{"formula": "prereaction complex for the ligand exchange AlH(C2H5)2(g) + BH3(g) → AlH2(C2H5)(g) + BH2CH2CH3(g)", "case": "calculated as a singlet", "xc": "ωB97X-D3(BJ)", "B–C distance (bond formed in the reaction) [Å]": 3.51, "B-C MBO (bond formed on reaction)": 0.00}